{"compound": "ordered In0.5Ga0.5Se0.5S0.5", "space_group": "P-6m2, #187", "method": "an independent-particle absorption spectrum (r2SCAN+rVV10, shifted to HSE06's gap)", "optical birefringence at 589 nm": 0.080, "optical constant n at 589 nm": 2.83, "computed offset of the absorption edge above Eg [eV]": 0.09}
{"compound": "In4Te3", "space_group": "Pnnm, #58", "method": "an independent-particle absorption spectrum (r2SCAN+rVV10, shifted to HSE06's gap)", "optical birefringence at 589 nm": 0.374, "optical constant n at 589 nm": 4.61, "computed offset of the absorption edge above Eg [eV]": 0.04}
{"compound": "K2HgSnTe4", "space_group": "I-42m, #121", "method": "an independent-particle absorption spectrum (r2SCAN+rVV10, shifted to HSE06's gap)", "optical birefringence at 589 nm": 1.130, "optical constant n at 589 nm": 3.60, "computed offset of the absorption edge above Eg [eV]": 0.51}
{"compound": "In2TiOF4", "space_group": "Pnma, #62", "method": "an independent-particle absorption spectrum (r2SCAN+rVV10, shifted to HSE06's gap)", "optical birefringence at 589 nm": 0.473, "optical constant n at 589 nm": 2.37, "computed offset of the absorption edge above Eg [eV]": 0.21}
{"compound": "Li2CaTeI2", "space_group": "R3m, #160", "method": "an independent-particle absorption spectrum (r2SCAN+rVV10, shifted to HSE06's gap)", "optical birefringence at 589 nm": 0.038, "optical constant n at 589 nm": 2.10, "computed offset of the absorption edge above Eg [eV]": 0.58}
{"compound": "Ba3CaMoO7", "space_group": "P21, #4", "method": "an independent-particle absorption spectrum (r2SCAN, shifted to HSE06's gap)", "optical birefringence at 589 nm": 0.026, "optical constant n at 589 nm": 2.15, "computed offset of the absorption edge above Eg [eV]": 0.25}
{"compound": "K2ZnGeS4", "space_group": "P42/nnm", "method": "an independent-particle absorption spectrum (r2SCAN+rVV10, shifted to HSE06's gap)", "optical birefringence at 589 nm": 0.004, "optical constant n at 589 nm": 2.24, "computed offset of the absorption edge above Eg [eV]": 0.58}
{"compound": "K2SnTe5", "space_group": "I4/mcm, #140", "method": "an independent-particle absorption spectrum (r2SCAN+rVV10, shifted to HSE06's gap)", "optical birefringence at 589 nm": 0.640, "optical constant n at 589 nm": 2.72, "computed offset of the absorption edge above Eg [eV]": 0.19}
{"compound": "chalcopyrite CaGeN2", "method": "an independent-particle absorption spectrum (r2SCAN, shifted to HSE06's gap)", "optical birefringence at 589 nm": 0.080, "optical constant n at 589 nm": 2.28, "computed offset of the absorption edge above Eg [eV]": 0.07}
{"compound": "Hg3TiMoO2F8", "space_group": "P21, #4", "method": "an independent-particle absorption spectrum (r2SCAN, shifted to HSE06's gap)", "optical birefringence at 589 nm": 0.599, "optical constant n at 589 nm": 2.13, "computed offset of the absorption edge above Eg [eV]": 0.05}
{"compound": "CsSnCl3", "space_group": "Cmcm, #63", "method": "an independent-particle absorption spectrum (r2SCAN+rVV10, shifted to HSE06's gap)", "optical birefringence at 589 nm": 0.298, "optical constant n at 589 nm": 2.11, "computed offset of the absorption edge above Eg [eV]": 0.20}
{"compound": "K2Sn3S6", "space_group": "C2/m, #12", "method": "an independent-particle absorption spectrum (r2SCAN+rVV10, shifted to HSE06's gap)", "optical birefringence at 589 nm": 0.803, "computed offset of the absorption edge above Eg [eV]": 0.26}
{"compound": "Rb4Na2Zn2O5", "space_group": "C2/m, #12", "method": "an independent-particle absorption spectrum (r2SCAN+rVV10, shifted to HSE06's gap)", "optical birefringence at 589 nm": 0.097, "optical constant n at 589 nm": 1.80, "computed offset of the absorption edge above Eg [eV]": 0.04}
{"compound": "LuAgS2", "space_group": "Pnma, #62", "method": "an independent-particle absorption spectrum (r2SCAN, shifted to HSE06's gap)", "optical birefringence at 589 nm": 0.103, "optical constant n at 589 nm": 2.65, "computed offset of the absorption edge above Eg [eV]": 0.20}
{"compound": "K2Mg2TeO6", "space_group": "C2/m, #12", "method": "an independent-particle absorption spectrum (r2SCAN, shifted to HSE06's gap)", "optical birefringence at 589 nm": 0.032, "optical constant n at 589 nm": 1.70, "computed offset of the absorption edge above Eg [eV]": 0.58}
{"compound": "Cs2SeCl6", "space_group": "Fm-3m, #225", "method": "an independent-particle absorption spectrum (r2SCAN+rVV10, shifted to HSE06's gap)", "optical birefringence at 589 nm": 0.000, "optical constant n at 589 nm": 2.18, "computed offset of the absorption edge above Eg [eV]": 0.22}
{"compound": "ordered CaHf0.5Ti0.5N2", "space_group": "Pmm2, #25", "method": "an independent-particle absorption spectrum (r2SCAN+rVV10, shifted to HSE06's gap)", "optical birefringence at 589 nm": 0.131, "optical constant n at 589 nm": 2.78, "computed offset of the absorption edge above Eg [eV]": 0.06}
{"compound": "Cs2Ag3Br7", "space_group": "Pm, #6", "method": "an independent-particle absorption spectrum (r2SCAN+rVV10, shifted to HSE06's gap)", "optical birefringence at 589 nm": 0.821, "optical constant n at 589 nm": 2.25, "computed offset of the absorption edge above Eg [eV]": 0.12}
{"compound": "Cs2AgI5", "space_group": "Pm, #6", "method": "an independent-particle absorption spectrum (r2SCAN+rVV10, shifted to HSE06's gap)", "optical birefringence at 589 nm": 4.443, "optical constant n at 589 nm": 3.95, "computed offset of the absorption edge above Eg [eV]": 0.11}
{"compound": "TeI", "space_group": "C2/m, #12", "method": "an independent-particle absorption spectrum (r2SCAN+rVV10, shifted to HSE06's gap)", "optical birefringence at 589 nm": 1.485, "optical constant n at 589 nm": 4.80, "computed offset of the absorption edge above Eg [eV]": 0.33}
{"compound": "chalcopyrite ZnSnAs2", "method": "an independent-particle absorption spectrum (r2SCAN+rVV10, shifted to HSE06's gap)", "optical birefringence at 589 nm": 0.028, "optical constant n at 589 nm": 4.35, "computed offset of the absorption edge above Eg [eV]": 0.06}
{"compound": "ZnP3S3", "space_group": "P-1, #2", "method": "an independent-particle absorption spectrum (r2SCAN+rVV10, shifted to HSE06's gap)", "optical birefringence at 589 nm": 0.487, "optical constant n at 589 nm": 2.69, "computed offset of the absorption edge above Eg [eV]": 0.05}
{"compound": "MgSn2WO6", "space_group": "R3, #146", "method": "an independent-particle absorption spectrum (r2SCAN, shifted to HSE06's gap)", "optical birefringence at 589 nm": 0.053, "optical constant n at 589 nm": 2.36, "computed offset of the absorption edge above Eg [eV]": 0.74}
{"compound": "RbSnAs", "space_group": "P63mc, #186", "system": "gap: own, wavelength: 589, thickness: 500", "method": "r²SCAN", "optical birefringence at 589 nm": 1.314}
{"compound": "WOBr4", "space_group": "I4", "method": "an independent-particle absorption spectrum (r2SCAN+rVV10, shifted to HSE06's gap)", "optical birefringence at 589 nm": 1.301, "optical constant n at 589 nm": 3.56, "computed offset of the absorption edge above Eg [eV]": 0.00}
{"compound": "Zn2NCl", "space_group": "Pna21", "method": "an independent-particle absorption spectrum (r2SCAN+rVV10, shifted to HSE06's gap)", "optical birefringence at 589 nm": 0.045, "optical constant n at 589 nm": 2.11, "computed offset of the absorption edge above Eg [eV]": 0.07}
{"compound": "Mg4SbBr5", "space_group": "C2/m, #12", "method": "an independent-particle absorption spectrum (r2SCAN+rVV10, shifted to HSE06's gap)", "optical birefringence at 589 nm": 0.230, "optical constant n at 589 nm": 2.31, "computed offset of the absorption edge above Eg [eV]": 0.39}
{"compound": "SeBr2Cl2", "space_group": "P2/c, #13", "method": "an independent-particle absorption spectrum (r2SCAN+rVV10, shifted to HSE06's gap)", "optical birefringence at 589 nm": 0.647, "optical constant n at 589 nm": 2.75, "computed offset of the absorption edge above Eg [eV]": 0.06}
{"compound": "Na2PdTe2", "space_group": "Cmc21, #36", "system": "gap: own, wavelength: 589, thickness: 500", "method": "r²SCAN", "optical birefringence at 589 nm": 0.708}
{"compound": "Ca2ZnMoN4", "space_group": "I-4, #82", "method": "an independent-particle absorption spectrum (r2SCAN, shifted to HSE06's gap)", "optical birefringence at 589 nm": 0.020, "optical constant n at 589 nm": 2.53, "computed offset of the absorption edge above Eg [eV]": 0.33}
{"compound": "PtBr2F2", "space_group": "Cmmm, #65", "method": "an independent-particle absorption spectrum (r2SCAN+rVV10, shifted to HSE06's gap)", "optical birefringence at 589 nm": 1.029, "optical constant n at 589 nm": 2.64, "computed offset of the absorption edge above Eg [eV]": 0.81}
{"compound": "YCuS2", "space_group": "Pnma, #62", "method": "an independent-particle absorption spectrum (r2SCAN, shifted to HSE06's gap)", "optical birefringence at 589 nm": 0.188, "optical constant n at 589 nm": 2.78, "computed offset of the absorption edge above Eg [eV]": 0.28}